[r²SCAN] YRh3O6 (Cmmm), (110) surface, ending in O over 2 Rh and, on the other side, ending in 2 O over YRh: mean E_surf = 1.52 J/m^2, directionally averaged mean tensile surface stress f = 1.8 N/m
[HSE] Sr2MgRhO6 (I4/m), (101) surface, top layer half a layer of Mg, then O, from the bulk band edges: ionisation energy = 5.03 eV
[r²SCAN] NiCr2Se4 (C2/m), (100) surface, top layer half a layer of Ni, then Se: E_surf = 0.62 J/m^2
[HSE] GaN (gallium(III) nitride), Zn–Ca complex (Zn_Ga–Ca_Ga) (remark: the host may rearrange around Ca_Ga–Zn_Ga(+1)): total magnetic moment in charge state +1 = 1 μB
[r2SCAN+rVV10] CuHg2GaSe4 (I-42m), (101) surface, top layer half a layer of Cu, then Se: E_surf = 0.41 J/m^2
[r²SCAN] alpha-quartz silicon dioxide, Na–B complex (Na_i–B_Si) (remark: the host may rearrange around B_Si–Na_i(-2); some electrons of B_Si–Na_i(-2) may be the host's own; the host may rearrange around Na_i(-1)): E_bind for (B_Si–Na_i)[2−] formed from B_Si[−] + Na_i[−] (energy released on pairing) = 0.01 eV
[r²SCAN] BaFe2As2 (Ba-122) (I4/mmm), (103) surface, top layer Fe, then As: scalar surface stress ½ Tr f (positive if tensile) = 0.3 N/m
[r2SCAN+rVV10 with HSE06 band edges] chalcopyrite cadmium germanium arsenide (I-42d), interstitial H atom (H_i), at the defect's most favorable μ limit: formation energy with the Fermi level at midgap = 1.38 eV